Calculated properties

| Crystal | Space group | Case | Functional | Result | experiment |
|---|---|---|---|---|---|
| CuNb₃O₈ | C2/m, No. 12 | - | r2SCAN+rVV10 | formation energy per atom -2.46 eV/atom | - |
| CuAu-ordered Ga₂AsP | - | - | HSE06 | calculated minimum direct band gap 1.96 eV; calculated electronic band gap E_g with SOC included 1.81 eV | GaP0.5As0.5 (alloy, F-43m): smallest direct gap = 2.04 eV (polycrystal, 1e+17 carriers per cm³, 300 K, electroreflectance), band gap = 2.05 eV |
| K2PbIn2O6 | C2/m | - | r2SCAN | net magnetization 0.00 μB/atom | - |
| Ca₃Ni₂Ge₇ | Cmmm, No. 65 | - | r2SCAN | net magnetization 0.00 μB/atom | - |
| Cu₂Al₂Se₃S | C2, No. 5 | - | B3LYP | net magnetization 0.00 μB/atom | - |
| Pb₂Ti₃O₈ | C2/m, No. 12 | interstitial Cl atom (Clᵢ) | r2SCAN+rVV10, against HSE06's band edges | donor level below the CBM 2.02 eV; acceptor ionization energy 0.79 eV; deepest defect energy level (above the VBM or below the CBM, whichever is closer) 0.79 eV | - |
| Cd₂Sb₂O₇ | Imma, No. 74 | - | HSE06 | calculated minimum direct band gap 2.58 eV; calculated electronic band gap E_g with SOC included 2.58 eV; density 7.06 g/cm^3; decomposition energy (negative if stable) 11 meV per atom | - |
| Ca₂TiO₄(211) surface | I4/mmm, No. 139 | - | r2SCAN+rVV10 | γ_surf 1.28 J/m² | - |